Calculated properties

Calculations on Ag6Au3Ni2Rh in Cmmm with AM05 (remark: doubtful: it includes the strain energy of another functional's geometry) yield a formation energy of 0.14 eV/atom.
Calculations on a (110) film of Ag2RuSc3 (~9 Å thick, indexed on the ordered crystal's axes) with LDA yield a density of states within about 0.2 eV of the Fermi level of 0.898 states/eV per atom.